| Formula | Symmetry | Theory | Absorption cross section per particle volume (C_abs/V) for a small sphere immersed in water, 400 to 700 nm [μm²/μm³] | Absorption cross section per particle volume (C_abs/V) for a small sphere immersed in water, 700 to 1350 nm [μm²/μm³] |
|---|---|---|---|---|
| silver tin telluride (AgSn4Te5) | I4/mmm | r2SCAN+rVV10 | 9.7 | 2.1 |
| intermetallic HfTa2Fe3 | P4/mmm | r²SCAN | 11 | 4.5 |
| intermetallic YPtIn2 | Cmcm | r²SCAN | 16 | 5.2 |
| Ti4CN3 | P2/c | r²SCAN | 28 | 4.3 |
| intermetallic Sr3Ni3Cu | Cmcm | r²SCAN | 20 | 6.7 |
| silver tin telluride (Ag6SnTe4) | Fmm2 | r2SCAN+rVV10 | 9.5 | 1.9 |
| Sc4GeCSb | Cmcm | r²SCAN | 13 | 6.2 |
| intermetallic Rh3Bi | Pm-3m | r²SCAN | 7.3 | 2.2 |